Computed values

P on Al's site in zinc-blende AlAs (F-43m) (charge +2) was studied in HSE06 hybrid DFT, where its P–As interatomic distance (4 closest As neighbours) equals 2.38 Å and its spring constant along the P–As axis for each of the 4 nearest As atoms equals 5.5 eV/Å².
tetragonal (P42/nmc) HfO2 with Co on 9.38% of the cation sites and compensating vacancies on 4.69% of the O sites (stress-free, one quasi-random Hf29Co3O61 cell) was studied in HSE06 hybrid DFT (remark: not checked against measurements; the tetragonal cell is distorted, and is tetragonal only on average), where its calculated band-gap energy (counting any defect levels) equals 4.4 eV.
adsorbed CH₃OH on Si-terminated Mo₃Si(110) was studied in r2SCAN+rVV10//rev-vdW-DF2 (remark: the same calculation in rev-vdW-DF2 missed its lab check), where its Ead (negative = bound) equals -0.84 eV and its formation energy taking CH₄(g), H₂O(g) and H₂(g) as reference states equals 0.44 eV.
Within B2GP-PLYP-D3(BJ)//ωB97X-D3(BJ), the electron-induced dipolar dissociation of gaseous CHF₃ into F⁻ and CHF₂⁺ (remark: not checked against measurements) is found to have a thermodynamic energy threshold E_thr at 0 K of 10.67 eV.
Within r2SCAN+rVV10, (Ga, V) co-doped monoclinic Hf₀.₅Zr₀.₅O₂ (P21/c) with 9.38% Ga and 9.38% V on the cation sites (fully relaxed Hf₁₃Zr₁₃Ga₃V₃O₆₄ supercell, one special quasi-random structure) is found to have an ECN(V) of 4.4, a mean interatomic distance from V to its bonded neighbors of 1.806 Å, an ECN(O) of 2.9 and a mean interatomic distance from O to its bonded neighbors of 2.052 Å.
Within scalar-relativistic r2SCAN, an isolated pair of neutral I and Ir atoms (lowest electronic state found, spin-unrestricted) is found to have a number of unpaired electrons (nα − nβ) at r = 1.5 Å of 2, a number of unpaired electrons (nα − nβ) at r = 1.6 Å of 2, a number of unpaired electrons (nα − nβ) at r = 1.8 Å of 2, a number of unpaired electrons (nα − nβ) at r = 2 Å of 2 and a number of unpaired electrons (nα − nβ) at r = 2.2 Å of 2.
loss of one Cl atom from adsorbed RuCl(CO) to the surface, forming Ru(CO)* and Cl*, on Al-terminated RuAl(100) was studied in rev-vdW-DF2 (remark: this method missed its lab check), where its energy barrier for the surface reaction from the adsorbed initial state equals 0.35 eV.
gaseous SnH3(CF3) was studied in PBE0-D3(BJ), where its Sn-H bond length (central atom to ligand) equals 1.701 Å, its Sn-C bond length (central atom to ligand) equals 2.206 Å, its q_IAO of the central Sn equals 0.67 e and its QTAIM atomic charge q(Sn) at the central atom equals 1.45 e.
Within RPBE//r2SCAN+rVV10, the reaction Si (adatom) + In (top layer) → Si (top layer) + In (adatom) (incorporation of an adatom) on bare InP(110) surface (1.47 nm² surface cell) (remark: not checked against measurements) is found to have an incorporation energy, with negative values meaning that incorporation is favored of -1.45 eV.
Within PBE0-D3(BJ)//ωB97X-D3(BJ), the gas-phase electron-impact dissociative ionization e + SnF₄ → SnF₃⁺ + F + 2e (remark: not checked against measurements) is found to have a thermodynamic energy threshold E_thr at 0 K of 14.53 eV.
Within ωB97M-V/SMD//B3LYP-D4, the aqueous process that converts HF + In(OH)₂(OGa(OH)₂(H₂O))(H₂O) to Ga(OH)₃(H₂O) + InF(OH)₂(H₂O) (in pure water, 1 M undissociated molecules, continuum solvation only) (remark: checked against only a few measurements; the continuum hydrates HF too weakly) is found to have a Gibbs free energy change for the reaction at 25 °C of -8.8 kJ/mol and an electronic energy difference ΔEel (products minus reactants) of 20.1 kJ/mol.
Ge substituting for Hf (Ge_{Hf}) in ordered Hf₀.₅Zr₀.₅O₂ (Cmmm) (atoms exchanged with reservoirs of the pure elements) was studied in r2SCAN with HSE06 band edges (remark: not checked against measurements), where its defect formation energy with EF halfway between the VBM and CBM equals 6.73 eV and its defect charge state q (EF at midgap) equals 0.00 e.
Within rev-vdW-DF2, AlH(CH₃) adsorbed on the mixed aluminum/nickel-terminated (110) face of NiAl already covered with 8.5 CO species per square nanometer (surface cell area 0.94 nm²) (remark: this method missed its lab check on clean surfaces; the layer rearranges into a higher form than its reference, and a lower one may exist) is found to have a formation energy from bulk Al and gaseous CH₄ of 0.12 eV.
Within r2SCAN meta-GGA, the coherent twin boundary with (111) as the twin plane in Ge (Fd3̄m) (n = 2×10²⁰ cm⁻³) (remark: not checked against measurements) is found to have a planar fault energy of 35.9 mJ/m².
Within G0W0 from r2SCAN + r2SCAN relaxation energies, Sr substituting for C (Sr_{C}) in 4H-SiC (Wyckoff 2a site, 4-fold coordinated by Si, mean neighbour distance 1.89 Å) (remark: an unsure finite-size correction; the host's gap may be too narrow; not converged with the cell's size; not checked against measurements) is found to have an ε(3+/4+) − Ev of 0.59 eV.
SiF₂ on Ni-terminated delta-Ni₂Si(100) (axes b < a < c) was studied in detailed balance with unit sticking on optB88-vdW//rev-vdW-DF2 (remark: the same calculation in rev-vdW-DF2 missed its lab check on binding energies), where its log10 of the thermal desorption rate constant k_des in s⁻¹ at 200 °C equals -5.6, its log10 of the thermal desorption rate constant k_des in s⁻¹ at 300 °C equals -1.8 and its log10 of the thermal desorption rate constant k_des in s⁻¹ at 400 °C equals 0.9.